DFT results

RPA@PBEsol//r²SCAN+rVV10 predicts that HF adsorbed on TiN(111) with a full monolayer of O at the next N lattice sites and 1/3 ML H bonded to the O (coverage 1.08 per nm², intact) (remark: not checked against measurements; an idealized termination) has an adsorbate binding energy E_b (more negative = stronger binding) of -0.50 eV.
rev-vdW-DF2 predicts that atomic hydrogen adsorbed on the clean (10-10) facet of Ru (coverage 1.09 per nm²) (remark: the same calculation in r2SCAN+rVV10 missed its lab check) has an adsorbate binding energy E_b (more negative = stronger binding) of -2.98 eV and an adsorption energy with respect to 1/2 H2(g) of -0.55 eV.
ωB97M-V//r²SCAN+rVV10 gives GaMe3 adsorbed on hydroxylated monoclinic HfO2(-111), with 2.3 terminal OH, 2.3 bridging OH and 2.3 H2O per nm² (coverage 0.76 per nm², intact) (remark: not checked against measurements; a bond of the surface opens) an adsorbate binding energy E_b (more negative = stronger binding) of -1.07 eV.
r²SCAN+rVV10//rev-vdW-DF2 gives MoOF2_ads on molybdenum (110) (remark: the same calculation in rev-vdW-DF2 missed its lab check; some starts fell apart, so it may be short-lived) an adsorption energy ΔE_ads (exothermic negative) of -4.63 eV and a ΔE_form (ref. Mo(s), HF(g), H2O(g), H2(g)) of -3.30 eV.
optB88-vdW//rev-vdW-DF2 gives Al(CH3)ClF adsorbed on Al/Rh-terminated RhAl(110) (remark: the same calculation in rev-vdW-DF2 missed its lab check; some starts fell apart, so it may be short-lived) an adsorption energy ΔE_ads (exothermic negative) of -1.92 eV and a formation energy relative to Al(s), CH4(g), HCl(g), HF(g) and H2(g) of -3.98 eV.
HSE06-D3//r²SCAN+rVV10 predicts that Ti(OiPr)4 adsorbed on a free monolayer of MoS2 (coverage 0.72 per nm², intact) (remark: not checked against measurements) has an adsorbate binding energy E_b (more negative = stronger binding) of -1.42 eV.
optB88-vdW//rev-vdW-DF2 gives PH3_ads on iridium (111) (remark: the same calculation in rev-vdW-DF2 missed its lab check; some starts fell apart, so it may be short-lived) an adsorption energy ΔE_ads (exothermic negative) of -1.88 eV.
r²SCAN+rVV10 gives HfCp2Me2 adsorbed on hydroxylated monoclinic ZrO2(-111), with 4.5 bridging OH per nm² (coverage 0.75 per nm², intact) (remark: not checked against measurements; a bond of the surface opens) an adsorbate binding energy E_b (more negative = stronger binding) of -1.07 eV.